Computed values

## KBaPdTaO₆ (space group Pnnm), (010) slab
r²SCAN+rVV10 results
surface energy: 1.5 J/m^2

## YCuWO₆ (space group Pna2₁)
r²SCAN+U results
density: 7.01 g/cm³
decomposition energy (negative if stable): 30 meV/atom